Simulation summary

1. reaction W(CO)6(g) + 2 (CH3)2NNH2(g) → W(s) + 3 CH3NCH2(g) + 3 CO2(g) + HCN(g): optB88-vdW//rev-vdW-DF2 (remark: this method missed its lab check, putting depositions too far uphill) ΔE$_{rxn}$ (electronic) 0.28 eV, thermodynamic driving force as ΔG of reaction at 200 °C, each gas at 1 bar -2.65 eV, thermodynamic driving force as ΔG of reaction at 300 °C, each gas at 1 bar -3.20 eV, thermodynamic driving force as ΔG of reaction at 400 °C, each gas at 1 bar -3.75 eV
2. reaction Mo((CH3)3CN)2(N(CH3)2)2(g) + 2 SiH4(g) → MoSi2(s) + (CH3)3CNH2(g) + CH3C(CH2)CH3(g) + 2 CH3NCH2(g) + 9/2 H2(g) + 1/2 N2(g): optB88-vdW//rev-vdW-DF2 (remark: this method missed its lab check, putting depositions too far uphill) ΔE$_{rxn}$ (electronic) 1.24 eV, thermodynamic driving force as ΔG of reaction at 200 °C, each gas at 1 bar -3.02 eV, thermodynamic driving force as ΔG of reaction at 300 °C, each gas at 1 bar -3.81 eV, thermodynamic driving force as ΔG of reaction at 400 °C, each gas at 1 bar -4.61 eV
3. reaction Rh(Me-amd)(CO)2(g) → Rh(s) + CH3NC(CH3)NCH2(g) + 2 CO(g) + 1/2 H2(g), Me-amd: N,N'-dimethylacetamidinate: r2SCAN+rVV10//rev-vdW-DF2 (remark: this method missed its lab check, putting depositions too far uphill) ΔE$_{rxn}$ (electronic) 2.68 eV, thermodynamic driving force as ΔG of reaction at 200 °C, each gas at 1 bar 0.76 eV, thermodynamic driving force as ΔG of reaction at 300 °C, each gas at 1 bar 0.41 eV, thermodynamic driving force as ΔG of reaction at 400 °C, each gas at 1 bar 0.07 eV